| Compound | Functional | Remark | Formation energy w.r.t. CH4(g) + NH3(g) + H2(g) [eV] |
|---|---|---|---|
| CH3CH(CH3)NCCH3* on Ni/Si-terminated NiSi(111) | rev-vdW-DF2 | this method missed its lab check | 2.85 |